* K2CdSbH (P21/m): r²SCAN+rVV10 conduction-band density-of-states effective mass 0.60 m_0, effective density of states at the conduction band edge at room temperature 1.2e+19 cm^-3, energy separation between the two lowest conduction bands 0.95 eV, hole eff. mass 0.49 m_0, valence-band density-of-states effective mass 3.1 m_0, N_V (300 K) 1.4e+20 cm^-3
* manganese(II) bisulfate (P21/c): r²SCAN+U conduction-band density-of-states effective mass 0.56 m_0, effective density of states at the conduction band edge at room temperature 1.1e+19 cm^-3, energy offset of the next same-spin conduction band 0.19 eV, hole eff. mass 11 m_0, valence-band density-of-states effective mass 12 m_0, N_V (300 K) 9.9e+20 cm^-3
* Ba2O(SO4) (C2/m): DFT (r2SCAN) conduction-band density-of-states effective mass 0.56 m_0, effective density of states at the conduction band edge at room temperature 1e+19 cm^-3, energy separation between the two lowest conduction bands 0.95 eV, hole eff. mass 3.4 m_0, valence-band density-of-states effective mass 9.3 m_0, N_V (300 K) 7.2e+20 cm^-3
* In2Mg2NaCl7 (C2/m): r²SCAN+rVV10 conduction-band density-of-states effective mass 1.8 m_0, effective density of states at the conduction band edge at room temperature 6e+19 cm^-3, energy separation between the two lowest conduction bands 0.05 eV, hole eff. mass 1.6 m_0, valence-band density-of-states effective mass 3.5 m_0, N_V (300 K) 1.7e+20 cm^-3